r²SCAN+rVV10 run on unsupported 8-cation-layer (101) slab cleaved from ferroelectric o-ZrO2 (Pca21), polar axis c, with 4 H2O taken up on each face and 1 × (H⁺ taken off on the positive face and H⁺ added on the negative face) per 37 Å² cell (remark: not checked against measurements) finished: average M–H2O bond length for H2O attached to 1 metal center at the P+ surface = 2.37 angstrom, mean atoms-in-molecules (AIM) charge of H2O linked to 1 cation on the positively poled face = -0.01 e